- β-Si₃N₄, N(Si), charge +1, Cs symmetry: RPBE at r2SCAN's lattice mean distance from N to 4 N neighbours (for the defect's N) 1.529 Å